First-principles data

| compound | system | functional | remark | Sm substitution energy, bixbyite-structure Sm2O3 consumed and monoclinic HfO2 produced [eV per Sm] | doping-induced change in the work function difference between faces (initially higher vacuum-level face minus initially lower) [eV] |
|---|---|---|---|---|---|
| m-Hf0.5Zr0.5O2 (001) slab in vacuum (P21/c, 6 cation layers) | Hf and Zr in alternate planes, 2×1 cell, bare, doped with 2 Sm for Hf and 1 O vacancy per 53 Å² cell, dopants in the outermost cation layer at the face with the lower vacuum level before doping | r2SCAN on r2SCAN+rVV10 geometries | not checked against measurements | -0.306 | 1.45 |